formula & space group & system & theory & remark & result \\
\hline
Ba2TiSnO6 & Fm-3m & at 8 GPa & PET-OMat-S (machine-learned potential) & - & lowest zone-center optical phonon frequency (negative if imaginary) 129.8 cm⁻¹ \\
CuPtSb & F-43m & - & SevenNet-l3i5 (machine-learned potential) & - & lowest zone-center optical phonon frequency (negative if imaginary) 109.7 cm⁻¹ \\
NaTl-type LiCd & Fd-3m & - & PET-OMat-S (machine-learned potential) & - & lowest zone-center optical phonon frequency (negative if imaginary) 110.6 cm⁻¹ \\
LuAl3N4 & P3m1 & - & PBEsol & - & lowest zone-center optical phonon frequency (negative if imaginary) 77.35 cm⁻¹; relative permittivity εr (electronic contribution, averaged over directions) 5.521; directionally averaged long-wavelength refractive index 2.350; birefringence (ne − no) -0.067 \\
ThFeSe3 & Cmcm & - & SevenNet-l3i5 (machine-learned potential) & - & lowest zone-center optical phonon frequency (negative if imaginary) 43.93 cm⁻¹ \\
orthorhombic SnS & Pnma & +2.4% biaxial strain in the (100) plane, other dimensions held & rVV10 & - & lowest zone-center optical phonon frequency (negative if imaginary) 35.50 cm⁻¹ \\
ZrPCl & P3m1 & +1.2% biaxial strain in the (0001) plane & PBE+D3(BJ) & - & lowest zone-center optical phonon frequency (negative if imaginary) 131.7 cm⁻¹ \\
CuAu-I ordered In0.5Ga0.5As & - & - & r2SCAN & - & lowest zone-center optical phonon frequency (negative if imaginary) 63.24 cm⁻¹ \\
PbSi4C5 & R3m & - & PBE & - & lowest zone-center optical phonon frequency (negative if imaginary) 76.37 cm⁻¹ \\
LiCoF4 & P21/c & - & r2SCAN & not the ground state & lowest zone-center optical phonon frequency (negative if imaginary) 54.17 cm⁻¹ \\
La2Mn2I & P-6m2 & - & PET-OMat-S (machine-learned potential) & - & lowest zone-center optical phonon frequency (negative if imaginary) 24.66 cm⁻¹ \\
FeCoNi & Imm2 & - & EAM (force field) & - & lowest zone-center optical phonon frequency (negative if imaginary) 155.1 cm⁻¹ \\
ZrTaSiN & R3m & - & LDA & - & lowest zone-center optical phonon frequency (negative if imaginary) 127.0 cm⁻¹ \\
WC-type VN & P-6m2 & - & MACE-MPA-0 (machine-learned potential) & - & lowest zone-center optical phonon frequency (negative if imaginary) 323.5 cm⁻¹ \\
Ge & P43212 & +1.2% uniaxial strain along [110] & Tersoff (force field) & - & lowest zone-center optical phonon frequency (negative if imaginary) 53.43 cm⁻¹ \\
orthorhombic W2C & - & +1.6% uniaxial strain along [001], other dimensions held & PET-OMat-S (machine-learned potential) & - & lowest zone-center optical phonon frequency (negative if imaginary) 95.29 cm⁻¹ \\